Calculations on heavily Te-doped 4H-SiC (P6_3mc) with 6.25% substitution on the Si sublattice (3.0×10²¹ cm⁻³) (periodic supercell, dopant charge state q = 0, k site next to 4 C, undoped r2SCAN cell parameters, site point group Cs, SOC not included) with LAK on r2SCAN geometries (remark: not checked against measurements; its carriers are neither clearly free nor bound) yield a calculated in-gap impurity band centroid above the valence band edge of 2.29 eV, a calculated lower edge of the impurity band (IB) in the bandgap relative to EV of 1.36 eV, a calculated upper edge of the in-gap impurity band relative to the VBM of 2.81 eV, an occupancy of the in-gap impurity band of 95 %, a fraction of the in-gap impurity band localized on Te of 35 % and an in-gap IB weight on the NN atoms of Te of 34 %. With LAK on r2SCAN geometries, we obtain for Ge (Fd-3m) with N on 1.85% of the Ge sites (8.1×10²⁰ cm⁻³) (periodic array of neutral dopants, at the undoped r2SCAN lattice, no spin-orbit coupling, conduction band edge taken at L) (remark: not checked against measurements) a calculated in-gap impurity band centroid above the valence band edge of 0.27 eV, a calculated lower edge of the impurity band (IB) in the bandgap relative to EV of -0.21 eV, a calculated upper edge of the in-gap impurity band relative to the VBM of 0.73 eV, an occupancy of the in-gap impurity band of 50 %, a fraction of the in-gap impurity band localized on N of 13 % and an in-gap IB weight on the NN atoms of N of 30 %. Calculations on 4H-SiC (P63mc) with Sn on 1.56% of the C sites (7.6×10²⁰ cm⁻³) (periodic array of neutral dopants, site beside 4 Si (hexagonal), at the undoped r2SCAN lattice, site symmetry 3m, no spin-orbit coupling) with TASK on r2SCAN geometries (remark: not checked against measurements; another form is close in energy, and other methods may prefer it) yield a calculated in-gap impurity band centroid above the valence band edge of 0.87 eV, a calculated lower edge of the impurity band (IB) in the bandgap relative to EV of 0.64 eV, a calculated upper edge of the in-gap impurity band relative to the VBM of 1.19 eV, an occupancy of the in-gap impurity band of 100 %, a fraction of the in-gap impurity band localized on Sn of 33 % and an in-gap IB weight on the NN atoms of Sn of 20 %. With TASK on r2SCAN geometries, we obtain for GaAs (F-43m) with O on 1.56% of the As sites (3.4×10²⁰ cm⁻³) (periodic array of neutral dopants, at the undoped r2SCAN lattice, no spin-orbit coupling) (remark: not checked against measurements) a calculated in-gap impurity band centroid above the valence band edge of 1.19 eV, a calculated lower edge of the impurity band (IB) in the bandgap relative to EV of 0.61 eV, a calculated upper edge of the in-gap impurity band relative to the VBM of 1.34 eV, an occupancy of the in-gap impurity band of 50 %, a fraction of the in-gap impurity band localized on O of 8 % and an in-gap IB weight on the NN atoms of O of 34 %.